Calculated properties

monoclinic Fe7Co5Ni2 intermetallic [#10] (ε_biax = -1% in the (001) plane) was studied in GGA-PBEsol, where its longest distance from Co to its first shell of neighbours equals 2.836 Å and its strain normal to the (001) plane equals 1.277 %. monoclinic Co5Pd2 intermetallic [#12] (ε_biax = +1.5% in the (100) plane) was studied in GGA-PBEsol, where its longest distance from Co to its first shell of neighbours equals 2.824 Å and its strain normal to the (100) plane equals -1.145 %. FeCo3 [Cmmm] (+1.2% biaxial strain in the (001) plane) was studied in GGA-PBEsol, where its longest distance from Co to its first shell of neighbours equals 2.499 Å and its strain normal to the (001) plane equals -0.816 %. Within DFT-LDA, orthorhombic iron cobalt boride (FeCoB) [#46] is found to have a longest distance from Co to its first shell of neighbours of 2.620 Å. Within GGA-PBEsol, monoclinic Fe5Co2Ni3 intermetallic [#10] (uniaxial strain ∥ [010]: +1%) is found to have a longest distance from Co to its first shell of neighbours of 2.510 Å and a mean transverse strain of -0.292 %. orthorhombic calcium cobalt oxide (CaCo2O4) [#63] (ε_biax = -1.5% in the (001) plane) was studied in DFT-LDA, where its longest distance from Co to its first shell of neighbours equals 2.028 Å and its strain normal to the (001) plane equals 1.417 %. monoclinic ruthenium cobalt nickel silicide (RuCo2NiSi8) [#10] (ε_biax = -1% in the (001) plane) was studied in GGA-PBEsol, where its longest distance from Co to its first shell of neighbours equals 2.319 Å and its strain normal to the (001) plane equals 1.064 %. orthorhombic tungsten manganese cobalt phosphide (WMnCo2P2) [#31] (ε_biax = +3% in the (100) plane) was studied in GGA-PBEsol, where its longest distance from Co to its first shell of neighbours equals 2.324 Å and its strain normal to the (100) plane equals -3.352 %. orthorhombic FeCoNi intermetallic [#44] (uniaxial strain ∥ [100]: +1%) was studied in GGA-PBEsol, where its longest distance from Co to its first shell of neighbours equals 2.496 Å and its mean transverse strain equals -0.316 %. Within GGA-PBE, monoclinic Co2GeSi [#4] (uniaxial strain ∥ [001]: -0.5%) is found to have a longest distance from Co to its first shell of neighbours of 2.894 Å and a mean transverse strain of 0.139 %. Within GGA-PBEsol, monoclinic CoSb2 [#14] (ε_biax = +2% in the (001) plane) is found to have a longest distance from Co to its first shell of neighbours of 2.598 Å and a strain normal to the (001) plane of -1.243 %. Within GGA-PBEsol, orthorhombic FeCoPtNi intermetallic [#47] (uniaxial strain ∥ [001]: +0.8%) is found to have a longest distance from Co to its first shell of neighbours of 2.584 Å. Fe6Co5Ni [Cmmm] (-1% biaxial strain in the (001) plane) was studied in r2SCAN meta-GGA, where its longest distance from Co to its first shell of neighbours equals 2.460 Å and its strain normal to the (001) plane equals 1.222 %. Within GGA-PBEsol, Fe3CoPd4Ni4 [Pmm2] (-0.8% biaxial strain in the (001) plane) is found to have a longest distance from Co to its first shell of neighbours of 2.566 Å and a strain normal to the (001) plane of 0.833 %. monoclinic cobalt copper telluride (CoCuTe3) [#12] (ε_biax = +2% in the (001) plane) was studied in rev-vdW-DF2, where its longest distance from Co to its first shell of neighbours equals 2.615 Å and its strain normal to the (001) plane equals -2.425 %. Within rev-vdW-DF2, monoclinic cobalt silver telluride (CoAgTe4) [#10] (ε_biax = +1.5% in the (001) plane) is found to have a longest distance from Co to its first shell of neighbours of 2.605 Å and a strain normal to the (001) plane of -1.005 %. monoclinic iridium cobalt silicide (IrCoSi2) [#4] (uniaxial strain ∥ [100]: -1%) was studied in GGA-PBEsol, where its longest distance from Co to its first shell of neighbours equals 2.845 Å and its mean transverse strain equals 0.375 %. Within GGA-PBEsol, orthorhombic Co2Cu2Al intermetallic [#44] (uniaxial strain ∥ [100]: -1.5%) is found to have a longest distance from Co to its first shell of neighbours of 2.708 Å. orthorhombic MnCoPdNi intermetallic [#47] (ε_biax = +0.5% in the (001) plane) was studied in GGA-PBEsol, where its longest distance from Co to its first shell of neighbours equals 2.578 Å and its strain normal to the (001) plane equals -0.481 %. Pt5CoSi2Ge [Pm] (+1% biaxial strain in the (001) plane) was studied in GGA-PBEsol, where its longest distance from Co to its first shell of neighbours equals 2.383 Å and its strain normal to the (001) plane equals -1.205 %. FeCo3PtNi3 [Pmm2] (+2.4% uniaxial strain along [010]) was studied in GGA-PBEsol, where its longest distance from Co to its first shell of neighbours equals 2.617 Å and its mean transverse strain equals -0.551 %. orthorhombic cobalt hafnium zirconium silicide (Co4HfZrSi4) [#65] (ε_biax = -1.5% in the (001) plane) was studied in GGA-PBEsol, where its longest distance from Co to its first shell of neighbours equals 2.203 Å and its strain normal to the (001) plane equals 0.987 %. Within DFT-LDA, orthorhombic Ir5Co3Al8 intermetallic [#38] is found to have a longest distance from Co to its first shell of neighbours of 2.944 Å. Within GGA-PBEsol, CoNiGeSi [Pmm2] (+2.4% uniaxial strain along [001]) is found to have a longest distance from Co to its first shell of neighbours of 2.940 Å and a mean transverse strain of -0.772 %. Co2PtAl [Pmmm] (+1.6% biaxial strain in the (100) plane) was studied in GGA-PBEsol, where its longest distance from Co to its first shell of neighbours equals 2.717 Å and its strain normal to the (100) plane equals -0.956 %. orthorhombic Fe3Co2Pt intermetallic [#74] (ε_biax = +0.5% in the (001) plane) was studied in GGA-PBE, where its longest distance from Co to its first shell of neighbours equals 2.820 Å and its strain normal to the (001) plane equals -0.525 %. Within GGA-PBE, monoclinic Fe2CoNi intermetallic [#10] (ε_biax = -1.6% in the (100) plane) is found to have a longest distance from Co to its first shell of neighbours of 2.472 Å and a strain normal to the (100) plane of 0.944 %. monoclinic Fe3Co2 intermetallic [#12] (ε_biax = +1% in the (010) plane) was studied in GGA-PBE, where its longest distance from Co to its first shell of neighbours equals 2.484 Å and its strain normal to the (010) plane equals -1.006 %. Within GGA-PBE, orthorhombic cobalt nickel boride (CoNi3B2) [#42] (uniaxial strain ∥ [001]: +1.5%) is found to have a longest distance from Co to its first shell of neighbours of 2.710 Å and a mean transverse strain of -0.433 %. Within GGA-PBEsol, orthorhombic manganese cobalt nickel phosphide (Mn2CoNiP2) [#31] (ε_biax = +4.5% in the (001) plane) is found to have a longest distance from Co to its first shell of neighbours of 2.769 Å and a strain normal to the (001) plane of -2.937 %. Within GGA-PBEsol, Sc3CoB2C2 [Imm2] (-1% biaxial strain in the (010) plane) is found to have a longest distance from Co to its first shell of neighbours of 2.093 Å and a strain normal to the (010) plane of 0.899 %. Within GGA-PBE, CoNiSi2 [Pmn21] (+1% biaxial strain in the (100) plane) is found to have a longest distance from Co to its first shell of neighbours of 2.749 Å and a strain normal to the (100) plane of -1.722 %.